DFT (r2SCAN) gives tetragonal AlCd2HfPd4 (space group #123) ((1,1) superlattice) a volume of 16.5 Å³ per atom. PET-OMAD-S (machine-learned potential) predicts that monoclinic Au3Cu3Pt2 (space group #13) ((2,2) superlattice) has a shear modulus (Hill average) of 45.02 GPa, a Young's modulus (Hill average) of 124.8 GPa, a Poisson's ratio (Hill average) of 0.387, a longitudinal speed of sound in a polycrystal of 3.810 km/s, a transverse speed of sound in a polycrystal of 1.639 km/s and an elastic Debye temperature of 226.0 K. DFT (LDA) predicts that rocksalt tin telluride has an energy of formation of -0.27 eV per atom. In the lab, it shows a formation enthalpy of -61.2 kJ/mol (NaCl structure (B1), 298 K). DFT (r2SCAN) gives orthorhombic ordered YCd0.5Zn0.5 (space group #51) a volume of 24.4 Å³ per atom. DFT-PBEsol gives Mg2C3 (space group C2/m) an energy of formation of 0.20 eV per atom. Measurements on Mg2C3 (Pnnm) find a formation enthalpy of 79.5 kJ/mol (298 K). DFT (r2SCAN) predicts that rhombohedral AgCuGaRuSc4 (space group #160) ((1,1) superlattice) has a density of states within about 0.4 eV of the Fermi level of 0.561 states/eV per atom. DFT (r2SCAN) gives tetragonal Al2LaO6Y (space group #123) ((1,1) superlattice) an onset of strong absorption (10 per μm) of 5.187 eV, a reflectance at 589 nm of 12.74 %, a refractive index at 589 nm of 2.110, an extinction coefficient at 589 nm of 0.000, a refractive index at 193 nm of 2.476 and an extinction coefficient at 193 nm of 0.802. PET-OMat-S (machine-learned potential) predicts that orthorhombic ordered TaAs0.5P0.5 (space group #25) ((2,2) superlattice) has a shear modulus (Hill average) of 104.0 GPa, a Young's modulus (Hill average) of 263.9 GPa, a Poisson's ratio (Hill average) of 0.268, a longitudinal speed of sound in a polycrystal of 5.326 km/s, a transverse speed of sound in a polycrystal of 2.996 km/s and an elastic Debye temperature of 387.9 K. DFT-PBEsol gives PdPt2NiSiGe (space group P3m1) (4 + 4 superlattice) a volume of 14.4 Å³ per atom. hybrid DFT (HSE06) predicts that tetragonal AuFeY2 (space group #123) has a calculated band gap of 0.00 eV. r²SCAN+D3(BJ) gives an isolated sheet of AsSe3Sn (2L, θ = 180°, Se atop Se) a work function of 5.15 eV. WC predicts that tetragonal AgBr2K (space group #123) ((1,1) superlattice) has an energy of formation of -1.00 eV per atom.